Computed values

- cyclo[CCHCHCH(O)CHCH] adsorbed on Ir(100): RPBE//rev-vdW-DF2 (remark: the same calculation in rev-vdW-DF2 missed its lab check) formation energy referenced to gas-phase H2O, CH4 and H2 8.00 eV
- V_O near the SiO2/polar-face 4H-SiC interface (model 3), 1.1 Å into the amorphous SiO2 from interface 1, the Si face, (0001), of 4H-SiC against SiO2, at a site bonded to 2 Si, Fermi level at the VBM of 4H-SiC, against O2 molecules: HISS (remark: one site in one model; not checked against measurements) E_f (q = +2) 4.47 eV, E_f (q = +1) 5.52 eV, E_f (q = 0) 6.51 eV, E_f (q = -1) 10.47 eV
- AlCp adsorbed on Al/Ru-terminated RuAl(110): rev-vdW-DF2 (remark: this method missed its lab check; an adsorbate's ring lies on the surface, and has nearly left its metal) formation energy (against AlCp(g)) -2.99 eV, formation energy with Al(s), CH4(g) and H2(g) as reference states 3.73 eV